First-principles data

vdW-DF-C09 run on ordered Zr0.5Ti0.5Cl3 (Fm-3m) (remark: not the ground state; doubtful: it includes the strain energy of another functional's geometry) finished: formation enthalpy = -1.8 eV/atom
DFT-PBEsol run on Zn3CdO2S2 (C2), ε_biax = +3% in the (001) plane, all other strains zero (remark: doubtful) finished: ε∞ (isotropic average) = 6.562, static refractive index n(0) averaged over directions = 2.562
DFT-PBEsol run on KLi2VO4 (I-42m), under 2.5 GPa finished: εs = 8
optPBE-vdW run on CaYSeS (R3m) (remark: without LO-TO splitting) finished: highest optical phonon frequency at Γ = 268 cm^-1
DFT (LDA) run on Cu2CdGeTe4 (I-42m), at 2 GPa finished: lowest optical-branch frequency at the BZ center (negative for an imaginary mode) = 40.80 cm^-1
DFT-r2SCAN run on NbTiSi2 (Amm2) finished: electron-phonon coupling parameter = 0.467, 300 K electron mean free path = 5.126 nm
PET-OMat-S (machine-learned potential) run on Rb2LiBi (Cmcm), (001) biaxial strain, ε = -2% finished: energy relative to the unstrained structure = 2.303 meV/atom, ⟨σ∥⟩ (tension positive) = -0.441 GPa
DFT-HSE06 run on NbIrCo (P63/mmc), under 8 GPa (remark: without LO-TO splitting) finished: highest optical phonon frequency at Γ = 259 cm^-1
rMS-RPBEl run on HfCoZn (Cmcm), -0.75% uniaxial strain along [100] finished: V/N = 15 Å³/atom
rVV10 run on CuF3 (C2/m), (001) biaxial strain, ε = -1.6% finished: largest atomic spin magnetic moment = 1.101 μB, energy relative to the unstrained structure = 2.598 meV/atom, ⟨σ∥⟩ (tension positive) = -2.105 GPa
DFT (LDA) run on Hf2CuNi (Amm2) finished: V/N = 16 Å³/atom
DD-RSH-CAM run on CsLiSnBr4Cl2 (C2), ε_biax = -3% in the (001) plane, all other strains zero finished: calculated E_gap = 5.3 eV
DFT-PBEsol run on Hg2MgSSe2 (P3m1) finished: V/N = 27 Å³/atom
r²SCAN+D3(BJ)-ATM run on Rb3NaLiI5 (Imm2) finished: electron effective mass = 0.31 m0
PBEsol+SOC run on MgIn3 (Pm-3m) finished: density of states N(E) averaged over approximately EF ± 0.2 eV = 0.383 states/eV per atom
DFT-PBEsol run on Cs4H4TeSSe2 (Cm) finished: mean nearest-neighbour (NN) separation for sulfur = 1.363 Å, mean nearest-neighbour (NN) separation for tellurium = 1.679 Å